Computed values

low-density non-crystalline InGaZnO4 (mass density 4.75 g/cm³), Ga atom (bonded to 4 O at 1.82 to 1.94 Å), pristine structure from quench run 8 / LAK on r2SCAN geometries (remark: such values missed their lab check; a learned potential made the glass) / quadrupole coupling C_Q of ⁷¹Ga -24.5 MHz